Computed values

Crystal & Case & Method & Remark & Result \\
\hline
an interstitial N2 molecule in amorphous In-Ga-Zn oxide (In:Ga:Zn = 4:2:3) & at a site beside a void where it rests at charge 0 as an N2 molecule, with N bonded to In at 2.48 Å, and N bonded to no metal, Fermi level at the conduction band minimum, against N2 gas & DFT (r2SCAN) & a learned potential made the glass; not checked against measurements; without dispersion; one site in one model & formation energy of the defect in the 0 charge state 0.92 eV \\
adsorbed CH2CH(CH2)O on Ir(111) & - & RPBE//rev-vdW-DF2 & the same calculation in rev-vdW-DF2 missed its lab check & energy of formation from CH4(g), H2O(g) and H2(g) 4.05 eV \\
ZrI2 adsorbed on Si-terminated ZrSi2(021) (axes c < a < b) & - & r²SCAN+rVV10//rev-vdW-DF2 & the same calculation in rev-vdW-DF2 missed its lab check & formation energy, ΔE_form, using solid Zr, HI gas and H2 gas as references -4.98 eV \\
RuCl2(CO) adsorbed on Ru(0001) with an N precoverage of 5.9 nm⁻² & periodic surface cell of 1.02 square nanometres & RPBE//rev-vdW-DF2 & the same calculation in rev-vdW-DF2 missed its lab check on clean surfaces; the layer rearranges into a higher form than its reference, and a lower one may exist & formation energy (reference states: Ru(s), CH4(g), H2O(g), HCl(g), H2(g)) 1.91 eV \\
Mo(NH2)(CO)4/β-Mo2N(001) (mixed Mo/N termination) & - & optB88-vdW//rev-vdW-DF2 & the same calculation in rev-vdW-DF2 missed its lab check & formation energy (reference states: Mo(s), CH4(g), H2O(g), NH3(g), H2(g)) 3.28 eV \\
O-site N dopant in a-In2O3 & relative to half a molecule each of N2 and O2, electron chemical potential at the CBM, O site originally bonded to In at 2.02, 2.10 and 2.16 Å & DFT (r2SCAN) & a learned potential made the glass; not checked against measurements, and a related check on crystals missed; a single hole may be bound too weakly; one site in one model & formation energy of the defect in the 0 charge state 4.54 eV \\
one added water molecule (whole or as two hydroxyls) in amorphous Ga-Zn oxide (Ga:Zn = 1:5) & at a site beside a void where it rests at charge 0 as two hydroxyls, with O bonded to Ga at 1.89 Å, Zn at 1.98 Å, and O bonded to Zn at 1.95 Å, Zn at 2.02 Å, Zn at 2.11 Å, Fermi level at the conduction band minimum, against water vapour & HSE06 (relaxed in HSE06) & a learned potential made the glass; not checked against measurements, and a related check on crystals missed; without dispersion; one site in one model & formation energy of the defect in the 0 charge state -1.73 eV \\
NH2 adsorbed on the Al-terminated θ-CuAl2(001) surface & - & r²SCAN+rVV10//rev-vdW-DF2 & the same calculation in rev-vdW-DF2 missed its lab check & ΔE_f [NH3(g)/H2(g) reference] -1.50 eV \\
interstitial chlorine in amorphous indium gallium zinc oxide (In:Ga:Zn = 5:1:6) & at a site where it rests at charge -1 as a chloride ion, with Cl bonded to Zn at 2.32 Å, In at 2.52 Å, Zn at 2.60 Å, Zn at 2.79 Å, Fermi level at the conduction band minimum, against ½Cl2 & HISS & a learned potential made the glass; not checked against measurements; one site in one model & formation energy of the defect in the -1 charge state -1.36 eV \\
tantalum vacancy in amorphous Ta39Al14N47 & averaged over sites & DFT (r2SCAN) & not checked against measurements; a learned potential made the glass; sites were chosen for an easy hop of the host's atom & E_form with bulk Ta as the reference 2.61 eV \\
adsorbed CCHCHCHCHCO on Rh(111) & - & r²SCAN+rVV10//rev-vdW-DF2 & the same calculation in rev-vdW-DF2 missed its lab check; the slab's lower magnetic state isn't used & energy of formation from CH4(g), H2O(g) and H2(g) 6.12 eV \\
F_i in a-InGaZnO4 & mean over 3 sites with 1 In + 2 Zn around the defect's anion, Fermi level at the conduction band minimum, against ½F2 & hybrid DFT (HSE06) & a learned potential made the glass; not checked against measurements & formation energy of the defect in the -1 charge state -3.17 eV \\
Pt(CH3) adsorbed on Pt(111) & - & optB88-vdW//rev-vdW-DF2 & the same calculation in rev-vdW-DF2 missed its lab check & formation energy, ΔE_form, using solid Pt, CH4 gas and H2 gas as references 1.09 eV \\
surface-bound C atom on Al-terminated Al3Ta(110) & - & RPBE//rev-vdW-DF2 & the same calculation in rev-vdW-DF2 missed its lab check & ΔE_f [CH4(g)/H2(g) reference] 2.94 eV \\
cyclo-C(CHCH)CHCHCHCH_ads at the Mo(110) surface & - & rev-vdW-DF2 & this method missed its lab check & ΔE_f [CH4(g)/H2(g) reference] 4.80 eV \\
Co/Si-terminated CoSi(100) with adsorbed SiClI2 & - & rev-vdW-DF2 & this method missed its lab check & formation energy ΔE_f with respect to gaseous HCl, SiH4, HI and H2 -4.66 eV \\
CHC(CF)O adsorbed on Cu(111) & - & rev-vdW-DF2 & this method missed its lab check & formation energy ΔE_f with respect to gaseous CH4, H2O, HF and H2 6.75 eV \\
adsorbed CH3C(C)CH on Ni(111) & - & r²SCAN+rVV10//rev-vdW-DF2 & the same calculation in rev-vdW-DF2 missed its lab check & ΔE_f [CH4(g)/H2(g) reference] 4.49 eV \\
Al(N(CH3)3) adsorbed on Al/Rh-terminated RhAl(110) & - & r²SCAN+rVV10//rev-vdW-DF2 & the same calculation in rev-vdW-DF2 missed its lab check & energy of formation from Al(s), CH4(g), NH3(g) and H2(g) 0.66 eV \\
interstitial H near the interface of monoclinic HfO2(001) on amorphous SiO2 & 0.9 Å into the amorphous SiO2 from interface 1, bonded to 1 O at charge +1, bonded to 1 Si at charge -1, Fermi level at the VBM of monoclinic HfO2, against H2 molecules & hybrid DFT (HSE06) & one site in one model; not checked against measurements & formation energy, charge state +1 -3.68 eV; formation energy, charge state -1 5.00 eV \\
Al/Sc-terminated Al3Sc(111) with adsorbed ScI2 & - & optB88-vdW//rev-vdW-DF2 & the same calculation in rev-vdW-DF2 missed its lab check & formation energy, ΔE_form, using solid Sc, HI gas and H2 gas as references -5.20 eV \\
CH3C(O)CHC(CH2)O on the silicon-terminated IrSi(011) surface, Miller index referred to axes b < a < c & - & r²SCAN+rVV10//rev-vdW-DF2 & the same calculation in rev-vdW-DF2 missed its lab check & energy of formation from CH4(g), H2O(g) and H2(g) 3.74 eV \\
Ni(cyclo[C(CHCH3)CHCHCHCH]) adsorbed on Al/Ni-terminated NiAl(110) & - & RPBE//rev-vdW-DF2 & the same calculation in rev-vdW-DF2 missed its lab check & formation energy, ΔE_form, using solid Ni, CH4 gas and H2 gas as references 8.80 eV \\
nitrogen substituting for oxygen in amorphous indium gallium zinc oxide (In:Ga:Zn = 5:1:3) & fourfold O site in the pristine host with Zn at 2.06 Å and In at 2.09, 2.12 and 2.46 Å, E_F = E_C, ½N2 and ½O2 as references & HISS & a learned potential made the glass; not checked against measurements, and a related check on crystals missed; a single hole may be bound too weakly; one site in one model & formation energy of the defect in the 0 charge state 4.68 eV \\